DFT-r2SCAN predicts that Y$_{3}$CuGeS$_{7}$ (space group P6$_{3}$) (remark: signs depend on the cell's orientation) has a piezoelectric constant d14 of 1.8 pC/N, a piezoelectric constant d15 of 6.3 pC/N, a piezoelectric constant d31 of 23.1 pC/N and a piezoelectric constant d33 of -66.9 pC/N. DFT-r2SCAN gives CuAlTeSe (space group I2$_{1}$2$_{1}$2$_{1}$) (remark: signs depend on the cell's orientation) a piezoelectric constant d14 of -0.1 pC/N, a piezoelectric constant d25 of 0.1 pC/N and a piezoelectric constant d36 of -0.6 pC/N. r2SCAN+U and HSE06 gives VOF2 (space group P1) (remark: signs depend on the cell's orientation) a piezoelectric constant d31 of -0.7 pC/N, a piezoelectric constant d32 of -1.2 pC/N, a piezoelectric constant d33 of -0.5 pC/N, a piezoelectric constant d34 of 1.6 pC/N, a piezoelectric constant d35 of 7.0 pC/N and a piezoelectric constant d36 of 4.7 pC/N. DFT-r2SCAN gives KTbP$_{4}$O$_{12}$ (space group P2$_{1}$) (remark: signs depend on the cell's orientation) a piezoelectric constant d14 of -3.5 pC/N, a piezoelectric constant d16 of 0.9 pC/N, a piezoelectric constant d21 of -1.6 pC/N, a piezoelectric constant d22 of -4.7 pC/N, a piezoelectric constant d23 of 2.9 pC/N and a piezoelectric constant d25 of -5.2 pC/N. r2SCAN+rVV10 and PBEsol+U gives MnGa2Te3S (space group P1) (remark: signs depend on the cell's orientation) a piezoelectric constant d11 of 1.5 pC/N, a piezoelectric constant d12 of -0.7 pC/N, a piezoelectric constant d13 of 0.2 pC/N, a piezoelectric constant d14 of 1.1 pC/N, a piezoelectric constant d15 of 1.9 pC/N and a piezoelectric constant d16 of -1.0 pC/N. DFT-r2SCAN gives LiAlSe2 (space group Pna2_1) (remark: signs depend on the cell's orientation) a piezoelectric constant d15 of -6.9 pC/N, a piezoelectric constant d24 of -3.6 pC/N, a piezoelectric constant d31 of -1.3 pC/N, a piezoelectric constant d32 of -3.6 pC/N and a piezoelectric constant d33 of 4.5 pC/N. DFT-r2SCAN gives BaW$_{2}$TeO$_{9}$ (space group P2$_{1}$) (remark: signs depend on the cell's orientation) a piezoelectric constant d34 of 2.5 pC/N and a piezoelectric constant d36 of 5.4 pC/N. DFT-r2SCAN predicts that ZnS (space group P3m1) (remark: signs depend on the cell's orientation) has a piezoelectric constant d15 of -3.0 pC/N, a piezoelectric constant d22 of 0.0 pC/N, a piezoelectric constant d31 of -1.0 pC/N and a piezoelectric constant d33 of 1.7 pC/N. r2SCAN+U and HSE06 predicts that Sr$_{6}$Mn$_{5}$O$_{15}$ (space group R32) (remark: signs depend on the cell's orientation) has a piezoelectric constant d11 of -1.6 pC/N and a piezoelectric constant d14 of -1.9 pC/N. DFT-r2SCAN predicts that Ca$_{2}$MgSi$_{2}$O$_{7}$ (space group P$\bar{4}$2$_{1}$m) (remark: signs depend on the cell's orientation) has a piezoelectric constant d14 of 5.2 pC/N and a piezoelectric constant d36 of -2.8 pC/N. r2SCAN+U and HSE06 gives FeP$_{3}$O$_{9}$ (space group Cc) (remark: signs depend on the cell's orientation) a piezoelectric constant d11 of -0.2 pC/N, a piezoelectric constant d12 of -0.3 pC/N, a piezoelectric constant d13 of 0.0 pC/N, a piezoelectric constant d15 of -0.3 pC/N, a piezoelectric constant d24 of 0.4 pC/N and a piezoelectric constant d26 of 0.0 pC/N. r2SCAN+rVV10 and r2SCAN predicts that AgGaSnTe$_{4}$ (space group I$\bar{4}$) (remark: signs depend on the cell's orientation) has a piezoelectric constant d14 of 3.5 pC/N, a piezoelectric constant d15 of 4.2 pC/N, a piezoelectric constant d31 of 6.5 pC/N and a piezoelectric constant d36 of 10.4 pC/N. r2SCAN+rVV10 and r2SCAN predicts that GeO$_{2}$N (space group Pm) (remark: signs depend on the cell's orientation) has a piezoelectric constant d31 of 0.4 pC/N, a piezoelectric constant d32 of 0.0 pC/N, a piezoelectric constant d33 of 0.2 pC/N and a piezoelectric constant d35 of 4.2 pC/N. r2SCAN+rVV10 and r2SCAN predicts that CdZnTe2 (space group Cm) (remark: signs depend on the cell's orientation) has a piezoelectric constant d11 of 0.9 pC/N, a piezoelectric constant d12 of -0.2 pC/N, a piezoelectric constant d13 of -0.6 pC/N, a piezoelectric constant d15 of 0.5 pC/N, a piezoelectric constant d24 of -1.5 pC/N and a piezoelectric constant d26 of -0.2 pC/N. DFT-r2SCAN gives Ba$_{3}$SrSi$_{2}$ (space group Pmc2$_{1}$) (remark: signs depend on the cell's orientation) a piezoelectric constant d15 of 1.4 pC/N, a piezoelectric constant d24 of -10.6 pC/N, a piezoelectric constant d31 of 2.1 pC/N, a piezoelectric constant d32 of -6.7 pC/N and a piezoelectric constant d33 of 2.6 pC/N. DFT-r2SCAN gives CsBeAsO$_{4}$ (space group Pna2$_{1}$) (remark: signs depend on the cell's orientation) a piezoelectric constant d15 of -8.2 pC/N, a piezoelectric constant d24 of -3.7 pC/N, a piezoelectric constant d31 of -4.5 pC/N, a piezoelectric constant d32 of -0.4 pC/N and a piezoelectric constant d33 of 3.9 pC/N. DFT-r2SCAN gives suolunite (Ca$_{2}$Si$_{2}$O$_{5}$(OH)$_{2}$·H$_{2}$O) (remark: signs depend on the cell's orientation) a piezoelectric constant d15 of -2.5 pC/N, a piezoelectric constant d24 of -2.3 pC/N, a piezoelectric constant d31 of -0.2 pC/N, a piezoelectric constant d32 of 0.5 pC/N and a piezoelectric constant d33 of -6.4 pC/N. DFT-r2SCAN gives BaPtO3 (space group P63mc) (remark: signs depend on the cell's orientation) a piezoelectric constant d15 of 31.6 pC/N, a piezoelectric constant d31 of 5.4 pC/N and a piezoelectric constant d33 of 4.4 pC/N. r2SCAN+rVV10 and r2SCAN gives BaAg$_{2}$GeSe$_{3}$S (space group P1) (remark: signs depend on the cell's orientation) a piezoelectric constant d21 of 2.8 pC/N, a piezoelectric constant d22 of -5.3 pC/N, a piezoelectric constant d23 of 1.0 pC/N, a piezoelectric constant d24 of 2.5 pC/N, a piezoelectric constant d25 of 0.0 pC/N and a piezoelectric constant d26 of -1.8 pC/N. r2SCAN+rVV10 and r2SCAN gives HgZn$_{2}$Se$_{3}$ (space group Cc) (remark: signs depend on the cell's orientation) a piezoelectric constant d31 of -1.9 pC/N, a piezoelectric constant d32 of -1.0 pC/N, a piezoelectric constant d33 of 3.5 pC/N and a piezoelectric constant d35 of 0.9 pC/N. r2SCAN+rVV10 and r2SCAN predicts that Tl$_{3}$AsSe$_{3}$ (space group R3m) (remark: signs depend on the cell's orientation) has a piezoelectric constant d15 of 29.0 pC/N, a piezoelectric constant d22 of -1.4 pC/N, a piezoelectric constant d31 of -16.5 pC/N and a piezoelectric constant d33 of 43.3 pC/N. DFT-r2SCAN gives CaTeO$_{3}$ (space group P2$_{1}$) (remark: signs depend on the cell's orientation) a piezoelectric constant d34 of -3.7 pC/N and a piezoelectric constant d36 of 4.5 pC/N. DFT-r2SCAN gives SrZrSi$_{3}$O$_{9}$ (space group P$\bar{6}$c2) (remark: signs depend on the cell's orientation) a piezoelectric constant d22 of 0.8 pC/N. DFT-r2SCAN gives Zn$_{2}$Sn$_{2}$AsP$_{3}$ (space group C2) (remark: signs depend on the cell's orientation) a piezoelectric constant d34 of 0.4 pC/N and a piezoelectric constant d36 of 0.6 pC/N. r2SCAN+rVV10 and r2SCAN predicts that BaCaMgP$_{2}$ (space group Cmc2$_{1}$) (remark: signs depend on the cell's orientation) has a piezoelectric constant d15 of 2.0 pC/N, a piezoelectric constant d24 of 8.5 pC/N, a piezoelectric constant d31 of -1.7 pC/N, a piezoelectric constant d32 of 11.2 pC/N and a piezoelectric constant d33 of -15.1 pC/N. DFT-r2SCAN gives HfNiSn half-Heusler (remark: signs depend on the cell's orientation) a piezoelectric constant d14 of -0.8 pC/N. DFT-r2SCAN gives ZnTiN$_{2}$ (space group I$\bar{4}$2d) (remark: signs depend on the cell's orientation) a piezoelectric constant d14 of -0.7 pC/N and a piezoelectric constant d36 of -4.0 pC/N. r2SCAN+rVV10 and r2SCAN gives InPSeS$_{3}$ (space group P1) (remark: signs depend on the cell's orientation) a piezoelectric constant d11 of 1.5 pC/N, a piezoelectric constant d12 of 0.2 pC/N, a piezoelectric constant d13 of -1.4 pC/N, a piezoelectric constant d14 of -1.2 pC/N, a piezoelectric constant d15 of 0.4 pC/N and a piezoelectric constant d16 of 1.2 pC/N. DFT-r2SCAN gives Cd2GeSiP4 (space group I-4) (remark: signs depend on the cell's orientation) a piezoelectric constant d14 of 3.0 pC/N, a piezoelectric constant d15 of 0.5 pC/N, a piezoelectric constant d31 of -0.1 pC/N and a piezoelectric constant d36 of -0.6 pC/N. r2SCAN+U and HSE06 gives NbV$_{2}$O$_{6}$ (space group P1) (remark: signs depend on the cell's orientation) a piezoelectric constant d11 of -10.8 pC/N, a piezoelectric constant d12 of 0.9 pC/N, a piezoelectric constant d13 of 1.6 pC/N, a piezoelectric constant d14 of -2.2 pC/N, a piezoelectric constant d15 of -2.9 pC/N and a piezoelectric constant d16 of -2.8 pC/N. DFT-r2SCAN gives Ag3PSe4 (space group Pmn21) (remark: signs depend on the cell's orientation) a piezoelectric constant d15 of 1.2 pC/N, a piezoelectric constant d24 of 12.2 pC/N, a piezoelectric constant d31 of -1.0 pC/N, a piezoelectric constant d32 of 7.9 pC/N and a piezoelectric constant d33 of -10.4 pC/N. DFT-r2SCAN predicts that YSi3N5 (space group P212121) (remark: signs depend on the cell's orientation) has a piezoelectric constant d14 of 11.7 pC/N, a piezoelectric constant d25 of 6.7 pC/N and a piezoelectric constant d36 of 2.8 pC/N.